Computed values

| Compound | Symmetry | System | Functional | Result |
|---|---|---|---|---|
| monoclinic AgHg2InS4 | Cm | (010) face, thickness t = 4.1 Å | HSEsol | electron affinity 3.77 eV |
| Bi2In3SbTe9 | Cm | - | HSE06+D3 | calculated band gap 0.32 eV |